Simulation summary

* LiBaH3 in Pm-3m: r2SCAN+U ΔSCF, scaled to measurement lowest Eu²⁺ 4f–5d absorption energy 2.75 eV, Eu²⁺ 5d–4f emission energy 2.36 eV
* KBr in P63/mmc: r2SCAN+U ΔSCF, scaled to measurement lowest Eu²⁺ 4f–5d absorption energy 3.07 eV, Eu²⁺ 5d–4f emission energy 2.91 eV
* B6BrK3O10 in R3m: r2SCAN+U ΔSCF, scaled to measurement lowest Eu²⁺ 4f–5d absorption energy 3.11 eV, Eu²⁺ 5d–4f emission energy 2.73 eV